crystal & symmetry & case & method & volume [Å³/atom] \\
\hline
KLaTi2O6 & Amm2 & -1% uniaxial strain along [100] & PET-OMAD-S (machine-learned potential) & 12.0 \\